Computed values

We ran HSE06 at r²SCAN's lattice on Mg<sub>Zn</sub> in zinc oxide (charge 0, C3v symmetry, local vibrational mode: the highest of 2, 2-fold degenerate, in a phonon gap) (remark: its lab check passed, but had no case like this) and found that its ν<sub>harm</sub> is 319 cm^-1. When the reaction HF(g) → HF(surface, split or whole) on HF/Y<sub>2</sub>O<sub>3</sub>(111) (bixbyite phase, coverage 4.6 nm⁻², clean starting surface) (1.94 nm² supercell) is calculated with r²SCAN+rVV10 (remark: not checked against measurements; a rebuilt layer, which a real surface needn't reach), the mean ΔE<sub>rxn</sub> from zero up to this coverage is -2.58 eV and the mean ΔE<sub>rxn</sub> from 3.1 nm⁻² up to this coverage is -2.39 eV. When Co<sub>i</sub> in monoclinic hafnium oxide (P2<sub>1</sub>/c) (charge +3, spin 1, about Ci symmetry, nucleus: O with 3 Hf at 2.07 to 2.08 Å, 3.64 Å from the atom with the most spin, mean of 2 alike) is calculated with HSE06 hybrid DFT, the oxygen-17 hyperfine interaction tensor eigenvalue closest to zero is 0.15 MHz, the oxygen-17 hyperfine interaction tensor eigenvalue with the middle absolute value is -0.22 MHz, the ¹⁷O A-tensor eigenvalue of largest magnitude is -1.97 MHz and the core-polarization contribution to the ¹⁷O isotropic hyperfine coupling constant is 0.21 MHz. When an adlayer of CHC on Si/Ti-terminated Ti5Si3(0001) (1.44 nm² cell) is calculated with rev-vdW-DF2 (remark: the program warned about an electronic state), the average net Bader charge on each adsorbate at 5.6 nm^-2 is -2.08 e, the work function for an areal density of 6.9 adsorbates per nm² is 4.16 eV and the average net Bader charge on each adsorbate at 6.9 nm^-2 is -2.03 e.